Calculated properties

Crystal  Symmetry  Case  Method  Adsorption energy of atomic hydrogen on a surface anion [eV]
Ni2GeO4  Fd-3m  (100) surface  r²SCAN+U  -0.02
Pb$_{3}$O$_{4}$ (110) surface  #55  -  r2SCAN meta-GGA  -0.50
CuNi$_{9}$O$_{10}$ (120) surface  #2  -  r²SCAN+U  0.01
Ca$_{4}$CoO$_{6}$ (11-20) surface  #167  on: anion, u: Co 1  r²SCAN+U with 1 eV on Co  -1.67